Simulation summary

1. amorphous Te-As-Ge (16 at.% As and 15 at.% Ge, balance Te): r2SCAN+rVV10 (remark: a learned potential made the glass; this method failed its lab check; its conductivities tend to be low) Allen-Feldman thermal conductivity at 600 K 0.129 W/(m·K)
2. amorphous AlHfON (21.6 at.% Al, 18.4 at.% Hf, 41.4 at.% O and 18.6 at.% N): r2SCAN+rVV10 (remark: a learned potential made the glass; this method failed its lab check; its conductivities tend to be low) κ$_{AF}$ at 300 K 0.827 W/(m·K), thermal diffusivity at 300 K 0.342 mm²/s
3. amorphous SiYON (35.1 at.% Si, 2.2 at.% Y, 40.7 at.% O and 21.9 at.% N): r2SCAN+rVV10 (remark: a learned potential made the glass) harmonic lattice specific heat C$_{V}$ at 100 K 0.211 kJ/(kg K), harmonic lattice specific heat C$_{V}$ at 150 K 0.355 kJ/(kg K), harmonic lattice specific heat C$_{V}$ at 200 K 0.481 kJ/(kg K), harmonic lattice specific heat C$_{V}$ at 250 K 0.589 kJ/(kg K), harmonic lattice specific heat C$_{V}$ at 300 K 0.680 kJ/(kg K), harmonic lattice specific heat C$_{V}$ at 400 K 0.818 kJ/(kg K)
4. amorphous tantalum niobium barium oxide (Nb/(Ta+Nb+Ba) = 0.36, Ba/(Ta+Nb+Ba) = 0.05): r2SCAN with HSE06's shift (remark: a learned potential made the glass) calculated optical gap E$_{opt}$ from Tauc extrapolation 4.388 eV, optical constant n at 633 nm 2.126
5. amorphous silicon aluminum strontium oxide (Al/(Si+Al+Sr) = 0.15, Sr/(Si+Al+Sr) = 0.12): r2SCAN+rVV10 (remark: a learned potential made the glass; this method failed its lab check; its conductivities tend to be low) Allen-Feldman thermal conductivity at 100 K 0.438 W/(m·K), Allen-Feldman thermal conductivity at 150 K 0.610 W/(m·K), Allen-Feldman thermal conductivity at 200 K 0.732 W/(m·K), Allen-Feldman thermal conductivity at 250 K 0.820 W/(m·K), Allen-Feldman thermal conductivity at 400 K 0.978 W/(m·K), Allen-Feldman thermal conductivity at 500 K 1.04 W/(m·K)
6. amorphous Se-Ge (23 at.% Ge, balance Se): a learned potential density (d) 3.911 g/cm3, atom density 30.387 atoms/nm³, mean coordination number ⟨r⟩ 2.462
7. amorphous germanium tantalum oxide (Ta/(Ge+Ta) = 0.4): r2SCAN+rVV10 (remark: a learned potential made the glass) harmonic lattice specific heat C$_{V}$ at 500 K 0.457 kJ/(kg K), harmonic lattice specific heat C$_{V}$ at 600 K 0.476 kJ/(kg K)
8. amorphous indium magnesium zinc gallium oxide (Mg/(In+Mg+Zn+Ga) = 0.3, Zn/(In+Mg+Zn+Ga) = 0.25, Ga/(In+Mg+Zn+Ga) = 0.11): r2SCAN+rVV10 (remark: a learned potential made the glass) mean Born charge of Ga 2.82 e, mean Born charge of In 3.11 e, mean Born charge of Mg 2.03 e, mean Born charge of O -2.03 e, mean Born charge of Zn 2.06 e
9. amorphous Si$_{0.06}$B$_{0.631}$C$_{0.31}$:H (16 at.% H, ρ = 2.004 g/cm³): r2SCAN+rVV10 (remark: a learned potential made the glass) harmonic lattice specific heat C$_{V}$ at 100 K 0.205 kJ/(kg K), harmonic lattice specific heat C$_{V}$ at 150 K 0.425 kJ/(kg K), harmonic lattice specific heat C$_{V}$ at 200 K 0.662 kJ/(kg K), harmonic lattice specific heat C$_{V}$ at 250 K 0.889 kJ/(kg K), harmonic lattice specific heat C$_{V}$ at 300 K 1.09 kJ/(kg K), harmonic lattice specific heat C$_{V}$ at 400 K 1.41 kJ/(kg K)
10. amorphous silicon boron aluminum oxide (B/(Si+B+Al) = 0.19, Al/(Si+B+Al) = 0.14): r2SCAN+rVV10 (remark: a learned potential made the glass; the cells have voids) longitudinal acoustic (LA) sound velocity v$_{LA}$ 5.52 km/s, S-wave velocity 3.33 km/s
11. amorphous aluminum hafnium silicon oxide (Al$_{0.76}$Hf$_{0.12}$Si$_{0.12}$O$_{1.62}$): r2SCAN+rVV10 (remark: a learned potential made the glass) κ$_{min}$ (Cahill-Pohl, 300 K) 1.3 W/(m·K), Cahill–Pohl κ$_{min}$(T → ∞) 1.6 W/(m·K), longitudinal acoustic (LA) sound velocity v$_{LA}$ 6.95 km/s, S-wave velocity 3.73 km/s
12. amorphous Ta52Y37Si11 oxide: r2SCAN+rVV10 (remark: a learned potential made the glass; this method failed its lab check; its conductivities tend to be low) Allen-Feldman thermal conductivity at 600 K 0.860 W/(m·K)
13. amorphous titanium lead oxide (Ti$_{0.8}$Pb$_{0.2}$O$_{1.8}$): r2SCAN+rVV10 (remark: a learned potential made the glass; this method failed its lab check; its conductivities tend to be low) Allen-Feldman thermal conductivity at 100 K 0.404 W/(m·K), Allen-Feldman thermal conductivity at 150 K 0.597 W/(m·K), Allen-Feldman thermal conductivity at 200 K 0.738 W/(m·K), Allen-Feldman thermal conductivity at 250 K 0.839 W/(m·K), Allen-Feldman thermal conductivity at 400 K 1.00 W/(m·K), Allen-Feldman thermal conductivity at 500 K 1.05 W/(m·K)
14. amorphous Sb-Se-Ge (47 at.% Se and 5 at.% Ge, balance Sb): r2SCAN+rVV10 (remark: a learned potential made the glass; this method failed its lab check; its conductivities tend to be low) Allen-Feldman thermal conductivity at 600 K 0.168 W/(m·K)
15. amorphous SiO2, Cr on Si's site: HSE (remark: this method missed its lab check; a learned potential made the glass; HSE06 spreads holes too much in silica; often inside a band) 1σ site-to-site variation in the vertical trap level above E$_{V}$, charge state change -1 to -2 0.16 eV
16. amorphous tantalum zirconium barium oxide (Zr/(Ta+Zr+Ba) = 0.32, Ba/(Ta+Zr+Ba) = 0.08): r2SCAN+rVV10 (remark: a learned potential made the glass) κ$_{min}$ (Cahill-Pohl, 300 K) 0.85 W/(m·K), Cahill–Pohl κ$_{min}$(T → ∞) 0.93 W/(m·K), longitudinal acoustic (LA) sound velocity v$_{LA}$ 4.55 km/s, S-wave velocity 2.44 km/s